DFT results

- Zr2Co2Al [P4/mbm], neutral Al-on-Zr antisite, 30-atom cell: r2SCAN+rVV10 N(E) within ~0.4 eV of E_F 0.922 states/eV per atom
- W4Cr9 [R-3m, no. 166]: r²SCAN N(E) within ~0.4 eV of E_F 1.032 states/eV per atom
- WP2 (tungsten diphosphide) [C2/m, no. 12]: optB88-vdW N(E) within ~0.4 eV of E_F 0.333 states/eV per atom
- ScHfZr2 [P4/mmm, no. 123], Ta at the Hf position, 1 in 8: mBEEF N(E) within ~0.4 eV of E_F 1.395 states/eV per atom
- PdAl [P213]: r2SCAN+rVV10 N(E) within ~0.4 eV of E_F 0.259 states/eV per atom
- Ba2MgRuO6 [Fm-3m], Mn substituting for Ru, 1 in 4: HSE06 (remark: not the ground state) N(E) within ~0.4 eV of E_F 0.246 states/eV per atom, spin polarisation near the Fermi level 66.38 %, total magnetization of the cell 7 μB, maximum local spin moment 2.787 μB
- MnAu5Cu [P4/mmm, no. 123], neutral antisite Cu on the Au sublattice (11-fold site), 28-atom cell: HISS N(E) within ~0.4 eV of E_F 0.188 states/eV per atom, spin polarisation near the Fermi level -2.74 %, total magnetization of the cell 19.42 μB, maximum local spin moment 4.642 μB
- Ga8Ge [C2/m, no. 12], Sn at the Ga position (next to 8 Ga and 1 Ge), 1 in 24: HSE12s N(E) within ~0.4 eV of E_F 0.378 states/eV per atom
- Mo3WReS9Te [Cm, no. 8]: HSEsol N(E) within ~0.4 eV of E_F 0.230 states/eV per atom, spin polarisation near the Fermi level 13.65 %, maximum local spin moment 0.584 μB
- In4HgSe3 [Pmn2_1, no. 31], neutral In vacancy (site 1 of 3), 32-atom cell: PBEsol N(E) within ~0.4 eV of E_F 0.254 states/eV per atom
- Pd2Au3AgIn3 [P-62m, no. 189], neutral Au vacancy, 27-atom cell: PBEsol N(E) within ~0.4 eV of E_F 0.367 states/eV per atom
- Ti3Se [I-4, no. 82]: HSE06 N(E) within ~0.4 eV of E_F 0.537 states/eV per atom
- Ca3YAu4 [Im-3m, no. 229]: r2SCAN+rVV10 N(E) within ~0.4 eV of E_F 0.595 states/eV per atom
- La3Ti4O12 [Amm2, no. 38], neutral H interstitial, 38-atom cell: r2SCAN+D3(BJ) N(E) within ~0.4 eV of E_F 0.298 states/eV per atom
- WRh3 [P6_3/mmc, no. 194], Ta at the W position, 1 in 6: WC N(E) within ~0.4 eV of E_F 0.689 states/eV per atom
- Zr2PdNiGe4 [Pm], In substituting for Ge (next to 3 Ge, 2 Ni, 2 Pd and 2 Zr), 1 in 16: HSE06 N(E) within ~0.4 eV of E_F 0.259 states/eV per atom
- Zr3Ni2Si4 [C2/m, no. 12], neutral Zr vacancy (12-fold site), 27-atom cell: AM05 N(E) within ~0.4 eV of E_F 0.503 states/eV per atom
- Ti3Sn [Pm-3m, no. 221]: optPBE-vdW N(E) within ~0.4 eV of E_F 1.539 states/eV per atom
- Mg5Ag5Zn2 [C2/m]: r²SCAN N(E) within ~0.4 eV of E_F 0.292 states/eV per atom
- Ni12CrGe5 [P-62m, no. 189], far pair: HSE06 N(E) within ~0.4 eV of E_F 0.332 states/eV per atom, spin polarisation near the Fermi level -5.94 %, total magnetization of the cell 14.47 μB, maximum local spin moment 3.389 μB
- ZrPd4Zn5 [P4/mmm, no. 123], neutral Zr vacancy, 40-atom cell: TM N(E) within ~0.4 eV of E_F 0.463 states/eV per atom
- Mn2CoGe [F-43m, no. 216], Al at the Ge position, 1 in 8: BEEF-vdW N(E) within ~0.4 eV of E_F 1.183 states/eV per atom, spin polarisation near the Fermi level -35.69 %, total magnetization of the cell 56.8 μB, maximum local spin moment 3.086 μB
- hcp Rh [P63/mmc]: r²SCAN N(E) within ~0.4 eV of E_F 1.618 states/eV per atom
- Ti4AuZn [P4/mmm, no. 123], Zr at the Ti position (next to 8 Ti and 4 Zn), 1 in 16: HSE06 N(E) within ~0.4 eV of E_F 0.464 states/eV per atom
- Sc5Ir3 [P63/mcm], neutral O interstitial, 32-atom cell: PBEsol N(E) within ~0.4 eV of E_F 0.750 states/eV per atom
- TiTaC2 [I4_1/amd, no. 141], Si at the C position, 1 in 16: LDA N(E) within ~0.4 eV of E_F 0.306 states/eV per atom
- V3Au2 [I4/mmm], neutral Au vacancy, 25-atom cell: PBEsol N(E) within ~0.4 eV of E_F 0.841 states/eV per atom
- Sc4As3Te [P6_3/mmc, no. 194]: HSE06 N(E) within ~0.4 eV of E_F 0.244 states/eV per atom
- Pd3In [Pmmn, no. 59], Zn at the In position, 1 in 8: HSE06 N(E) within ~0.4 eV of E_F 0.288 states/eV per atom
- AgCu2I4 [C2]: OFR2 N(E) within ~0.4 eV of E_F 0.808 states/eV per atom
- FeIr3Rh12 [P4/mmm]: HSE03 N(E) within ~0.4 eV of E_F 0.876 states/eV per atom, spin polarisation near the Fermi level 1.70 %, maximum local spin moment 3.735 μB
- Co4Si3Ge [Cm, no. 8]: HSE06 N(E) within ~0.4 eV of E_F 0.312 states/eV per atom